Simulation summary

compound	space group	case	theory	remark	result
dissociation of adsorbed NH3 into adsorbed NH2 and H on CH2CHCH2-precovered Rh(111) (2.0 CH2CHCH2 per nm²)	-	surface cell area 1.01 nm²	harmonic transition-state theory on r²SCAN+rVV10//rev-vdW-DF2	the same calculation in rev-vdW-DF2 missed its lab check on clean surfaces' barriers; the slab's lower magnetic state isn't used	log10 of the forward rate constant in s⁻¹ at 200 °C 1.2; log10 of the forward rate constant in s⁻¹ at 300 °C 3.2; log10 of the forward rate constant in s⁻¹ at 400 °C 4.7; common logarithm of the rate constant of the back reaction in s⁻¹ per site, at 300 °C and unit coverages 2.2; log10(reaction probability per collision from the gas) at 300 °C, site blocking by the layer ignored -3.9
Si(100)-(2×1) with every dimer capped by one NH2 and one H, the NH2 groups aligned on one side of the row	-	F atom (bonded to Si of the surface; one of 3 alike) of reacted ClF3 (split into Cl (on Si) and 3 × F (on Si)), adsorption density 0.85 nm⁻²	HSE06 ΔSCF on r²SCAN+rVV10 geometries	other products may be lower	F 1s XPS binding energy referred to the vacuum level of the surface before adsorption and calibrated to a single measured peak 689.25 eV
ZrNiP2	P4/nmm	structure optimized with r2SCAN	HSE06 + Boltzmann transport with a constant relaxation time	the same calculation in r2SCAN missed its lab check on Hall coefficients for a constant mean free path; a component's sign depends on the scattering that is assumed; so anisotropic that a polycrystal's value can lie far from the mean	ordinary low-field Hall coefficient R_H for B ∥ a at 295 K (negative for electrons) -2.73 ×10⁻¹⁰ m³/C; ordinary weak-field Hall coefficient at 295 K with the field along the c axis (negative for electron-like carriers) -2.39 ×10⁻¹⁰ m³/C; 295 K ordinary Hall coeff. (low field, avg. over directions, − for electrons, + for holes) -2.62 ×10⁻¹⁰ m³/C
bond scission step c-[CH(SiH3)CHCHCHCH]* → c-[CH(SiH2)CHCHCHCH]* + H* on the Sc/Si termination of ScSi(010) (lattice constants c < a < b)	-	-	rev-vdW-DF2	this method missed its lab check; the program warned about an electronic state	activation energy from the adsorbed reactant 0.31 eV; E_a,app (from the gas-phase reactant) -1.86 eV
P42/nmc-phase ZrO2 whose cation sites are 6.25% Sc and whose O sites are 1.56% vacant, the vacancies compensating the dopant	-	Zr30Sc2O63 SQS supercell, one configuration, matched to the polar phase's (111) plane at -1% biaxial strain, own lowest-energy orientation	r²SCAN+rVV10	-	mean Bader charge on Sc atoms 2.12 e; mean Bader charge on Zr atoms 2.69 e; mean Bader charge on O atoms -1.35 e
bare β-Si3N4(0001)	-	surface Si atom (bonded to 3 N, and to C of the adsorbate; 0.3 Å below the adsorbate-free surface's top heavy atom) beside intact adsorbed acetylacetone (enol), coverage 0.67 per nm²	r²SCAN ΔSCF on r²SCAN+rVV10 geometries	its lab check passed, but had no case like this; the surface is metastable, as it has a lower form; at best metastable, as a reacted form is lower	Si 2p3/2 XPS binding energy referred to the vacuum level of the surface before adsorption and calibrated to a single measured peak 106.74 eV; ΔBE(Si 2p3/2) vs. the substrate peak -0.07 eV; initial-state Si 2p3/2 chemical shift referenced to the substrate signal 0.05 eV; relaxation contribution to the Si 2p3/2 chemical shift with respect to the substrate peak -0.12 eV
H interstitial in amorphous In-Ga-Zn-O (In:Ga:Zn = 1:4:1)	-	-	HSE	a learned potential made the glass; the activation energy is too high, to judge by measurements	σ(E_m) for long-range migration from the deepest site, over samples, q = +1 0.13 eV
iridium	-	Ag_Ir	r²SCAN	the same calculation in PBEsol missed its lab check	Ω_rel 2.3 Å3; slope of the defect formation energy versus biaxial strain in the (111) plane (tensile positive) -81 meV/%; slope of defect formation energy vs. axial tensile strain, uniaxial stress in the [100] direction -24 meV/%
180° domain wall on the (21-30) plane in wurtzite ZnO	-	IDB* inversion domain boundary, kinks every 2½ unit cells, wall step by motion of these kinks, biaxial strain of +5% normal to the c axis	r²SCAN+rVV10	not checked against measurements; small changes of the gap are unreliable	calculated band gap E_g (of a single domain, on the supercell's k-mesh) 1.25 eV; calculated band gap E_g (with the walls, on the supercell's k-mesh) 1.25 eV; valence band maximum relative to that of a single domain 0.01 eV; conduction band edge relative to a single domain's 0.00 eV
CH3 on CH3-precovered Ru(0001) (precoverage 6.9 nm⁻²)	-	surface cell area 1.02 nm²	rev-vdW-DF2	-	adsorbate net charge from Bader charge analysis -0.29 e; ΔΦ (after minus before adsorption) 0.26 eV; highest-frequency harmonic mode of the adsorbate 2822 cm-1
the gas-phase dissociation GeMeF3⁺ → GeMeF2⁺ + F	-	-	ωB97M-V//ωB97X-D3(BJ)	not checked against measurements	energy change on dissociation at 0 K 1.78 eV
H/Si0.5Ge0.5(100)-(2×1) with two H per dimer, one on each atom	-	O atom (bonded to 2 Si of the surface) of adsorbed atomic O, adsorption density 0.82 nm⁻²	r²SCAN on r²SCAN+rVV10 geometries	one random arrangement of the alloy; a bond of the surface opens	Bader charge on O in the ground state -1.65 e; Q_Bader of O (final state, incl. core-hole charge) -0.97 e; ΔN_Bader of the adsorbate (core-hole state minus ground state, overestimates charge transfer) 0.33